CsScCdCl6 (P312), (11-20) surface, 10.0 Å film; HSE; average nearest-neighbour interatomic distance: 2.546 Å; z_max − z_min of the slab's atomic positions: 9.776 Å; shortest nearest-neighbor distance: 2.306 Å
PdAu, (100) film, about 9 Å thick ({0001} on the underlying hexagonal axes), with Ag for the outermost Au; GGA-PBEsol; average nearest-neighbour interatomic distance: 2.771 Å; thickness d from the bottommost to the topmost atom: 7.032 Å; nearest-neighbor distance between a substituted site and the rest of the film: 2.780 Å
Sc₃Co₂Pd(110) surface (No. 123), 6.7 Å thick layer; r²SCAN; average nearest-neighbour interatomic distance: 2.680 Å; z_max − z_min of the slab's atomic positions: 4.574 Å; shortest nearest-neighbor distance: 2.594 Å
In₅NP₂Sb₂(112̄0) surface (No. 160), 6.3 Å thick layer; r²SCAN; average nearest-neighbour interatomic distance: 2.503 Å; z_max − z_min of the slab's atomic positions: 5.337 Å; shortest nearest-neighbor distance: 2.083 Å
IrCoCuAl(110) surface (No. 216), 4.1 Å thick layer; r²SCAN; average nearest-neighbour interatomic distance: 2.525 Å; z_max − z_min of the slab's atomic positions: 2.518 Å; shortest nearest-neighbor distance: 2.504 Å
NbW₂S₃Te₃ (No. 8), atomically thin sheet, number of layers: 1; r2SCAN+rVV10; average nearest-neighbour interatomic distance: 2.507 Å; thickness d from the bottommost to the topmost atom: 3.846 Å; unit cell dimension a: 3.418 Å; lattice parameter b: 17.66 Å
Sc₂SbS(001) surface (No. 62), 6.5 Å thick layer; r²SCAN; average nearest-neighbour interatomic distance: 2.500 Å; z_max − z_min of the slab's atomic positions: 5.516 Å; shortest nearest-neighbor distance: 2.364 Å
Zr₆N₅(110) surface (No. 12), 4.6 Å thick layer; r²SCAN; average nearest-neighbour interatomic distance: 2.136 Å; z_max − z_min of the slab's atomic positions: 3.549 Å; shortest nearest-neighbor distance: 2.088 Å
GaAl2P3 (P31m), (10-10) surface, 17.3 Å film; HSE; average nearest-neighbour interatomic distance: 2.345 Å; z_max − z_min of the slab's atomic positions: 15.76 Å; shortest nearest-neighbor distance: 2.295 Å
ZrTa₂Si₂(101) surface (No. 127), 9.3 Å thick layer; r²SCAN; average nearest-neighbour interatomic distance: 2.559 Å; z_max − z_min of the slab's atomic positions: 8.516 Å; shortest nearest-neighbor distance: 2.405 Å
Sc2NO (C2/c), (010) surface, 12.5 Å film; r²SCAN; average nearest-neighbour interatomic distance: 2.161 Å; z_max − z_min of the slab's atomic positions: 11.11 Å; shortest nearest-neighbor distance: 2.036 Å
LaPtPdGa₂(100) surface (No. 129), 8.6 Å thick layer; r²SCAN; average nearest-neighbour interatomic distance: 2.612 Å; z_max − z_min of the slab's atomic positions: 6.973 Å; shortest nearest-neighbor distance: 2.480 Å